crystal & space group & case & functional & remark & result \\
\hline
tetragonal RuNiGe$_2$ (ruthenium nickel germanide) & P4/mmm, no. 123 & -1.5% biaxial strain in the (001) plane & WC & - & average DOS within approximately ±0.2 eV of the Fermi level 0.483 states/eV per atom \\
fluorite-type NiSi$_2$ & - & -1% biaxial strain in the (111) plane & PBE & - & average DOS within approximately ±0.2 eV of the Fermi level 0.301 states/eV per atom; ⟨v$_F$⟩ 6.660 10⁵ m/s; E$_{strained}$ − E$_{unstrained}$ 1.994 meV atom⁻¹; mean in-plane stress σ$_∥$ (positive = tensile) -2.548 GPa \\
orthorhombic WSnS$_4$ (tungsten tin sulfide) & Imma, no. 74 & - & r²SCAN & - & average DOS within approximately ±0.4 eV of the Fermi level 0.356 states/eV per atom \\
monoclinic Al6 As3 P2 Sb1 & Cm, no. 8 & +1.6% uniaxial strain along [001], other dimensions held & GFN1-xTB (tight binding) & without LO-TO splitting & top zone-centre optical mode 394 1/cm \\
tetragonal Be$_3$ZnO$_4$ (beryllium zinc oxide) & I-42m, no. 121 & +1% biaxial strain in the (001) plane & PBEsol & without LO-TO splitting & top zone-centre optical mode 774 1/cm \\
tetragonal Mn-Fe-Pt compound MnFe$_6$Pt & P4/mmm, no. 123 & -1% uniaxial strain along [110] & PET-OMat-S (machine-learned potential) & - & volume per atom 12.2 A^3/atom \\
rhombohedral PbSnAs$_2$ (lead tin arsenide) & R3m, no. 160 & - & HSE06 & - & computed band gap 0.80 eV \\
monoclinic RuCoNi$_2$Si$_8$ (ruthenium cobalt nickel silicide) & P2/m, no. 10 & at 7.5 GPa & WC & - & average DOS within approximately ±0.4 eV of the Fermi level 0.266 states/eV per atom \\